Simulation summary

Calculations on the band of the antisymmetric Mo-Cl stretch of Cl bonded to Mo (one mode per cell) at the reacting site before the step O-H* + (O)2MoCl3* → (O)3MoCl2* + HCl (earlier: MoCl5 binds at O-H and loses Cl as HCl, then the grafted group loses Cl as HCl to another O-H) on a-SiO2 (4.1 OH/nm²) (in-plane cell area of 1.5 nm²) with rev-vdW-DF2 (remark: one small patch, and a learned potential made the glass) yield an avg. bond length (stretching bonds) of 2.336 Å.
With B3LYP-D4/C-PCM, we obtain for the first transition state in the aqueous cleavage of the Si-Si bond of SiH(SiH3)F-SiH3 (a cluster model of silicon) by water (helped by NH3) (3 further explicit waters, etchant at 1 mol/L, associative path; at this point: Si-O forms and H transfer) an interatomic distance r(Si-Si) for the bond to the departing group of 2.355 Å, an abs(ν_imag) of 775 cm⁻¹, a length of the forming Si–O bond of 1.970 Å and an entering group–reaction centre–leaving group angle of 93 degrees.
Calculations on C-doped m-Hf0.5Zr0.5O2 (P21/c), 1.56% of anion sites substituted, with 1.56% compensating O vacancies (0 GPa, Hf16Zr16CO62 quasirandom supercell, single configuration) with PBEsol yield a ⟨ε^S⟩, static relative permittivity of 19.4, a lowest principal static dielectric constant at constant strain of 16.4, an intermediate principal static dielectric constant at constant strain of 20.2 and a highest principal static relative permittivity at constant strain of 21.5.
Calculations on AlH2I surface species on a NiAl(100) slab with aluminum termination with RPBE//rev-vdW-DF2 (remark: the same calculation in rev-vdW-DF2 missed its lab check on binding energies) yield a ΔG_ads (harmonic approximation, 200 °C, 10 Pa) of -0.76 eV, a ΔG_ads (harmonic approximation, 300 °C, 10 Pa) of -0.49 eV and a ΔG_ads (harmonic approximation, 400 °C, 10 Pa) of -0.22 eV.